r²SCAN predicts that La5Ru2Ge in I4/mcm has a permittivity at 633 nm (ε1) of 0.99 and a permittivity at 633 nm (ε2) of 27.
r²SCAN predicts that La2Ga3Ge in Pmm2, #25 has a volume of 23.5 Å³ per atom.
r2SCAN+U gives NiV(PO4)2 in P2_1/m, #11 a distance to the next valence band of its spin of 0.00 eV.
r2SCAN+rVV10 gives Cs3NaAu2As2 in Pm, #6 a distance to the next valence band of 0.48 eV.
r²SCAN predicts that GdCuOTe in P4/nmm has a magnetic moment of 0.00 μB per atom.
r2SCAN+rVV10 shifted to the HSE06 gap predicts that LiLaCl4 in I4_1/a, #88 has a refractive index at 589 nm (across c) of 1.79 and a refractive index at 589 nm (along c) of 1.81.
r²SCAN gives Mg3PdAu in Cmcm, #63 a permittivity at 633 nm (ε1) of -13 and a permittivity at 633 nm (ε2) of 13.
r2SCAN shifted to the HSE06 gap predicts that Cs2CaPu3O12 in P-1, #2 has a refractive index at 589 nm (at 35° from c) of 2.07, a refractive index at 589 nm (at 56° from c) of 2.19 and a refractive index at 589 nm (at 52° from b) of 2.37.